Computed values

r2SCAN run on Mg4Ir2GeSi [P-6m2] finished: density of states at the Fermi level = 0.22 per eV per atom